AlGa<sub>2</sub>In<sub>2</sub>Sb<sub>5</sub> (R3m) ((0001) biaxial strain, ε = -0.75%) was studied in r²SCAN, where its lowest optical phonon at the zone centre (negative if imaginary) equals 28.34 cm⁻¹.
Within PET-OMat-S (machine-learned potential), Hg<sub>6</sub>SSe<sub>2</sub>Te<sub>3</sub> (P3m1) is found to have a lowest optical phonon at the zone centre (negative if imaginary) of 14.52 cm⁻¹.
MoOS (F-43m) (+5.4% shear strain between [001] and [110]) was studied in GGA-PBE, where its lowest optical phonon at the zone centre (negative if imaginary) equals 222.6 cm⁻¹.
Zn<sub>3</sub>Cd<sub>2</sub>MgO<sub>6</sub> (Cm) was studied in MACE-MPA-0 (machine-learned potential), where its lowest optical phonon at the zone centre (negative if imaginary) equals 54.30 cm⁻¹.
PbZrSn<sub>2</sub>O<sub>6</sub> (Fm-3m) was studied in MACE-MPA-0 (machine-learned potential), where its lowest optical phonon at the zone centre (negative if imaginary) equals -231.9 cm⁻¹.
Within GGA-PBE, MgSnCd<sub>2</sub>O<sub>4</sub> (P4mm) is found to have a lowest optical phonon at the zone centre (negative if imaginary) of -174.8 cm⁻¹.
MgSrCl<sub>4</sub> (Cmc2<sub>1</sub>) was studied in SevenNet-0 (machine-learned potential), where its lowest optical phonon at the zone centre (negative if imaginary) equals 37.45 cm⁻¹.
Within SevenNet-l3i5 (machine-learned potential), SnCdSb<sub>2</sub> (R3m) is found to have a lowest optical phonon at the zone centre (negative if imaginary) of 22.87 cm⁻¹.